Computed values

rVV10 gives a 2D sheet of BAs (Fmm2) (2 ML) (remark: doubtful: the cell's symmetry or starting geometry may have kept it from a lower structure) a height between the outermost atoms of 3.918 Å and a mean spacing of the layers of 3.913 Å.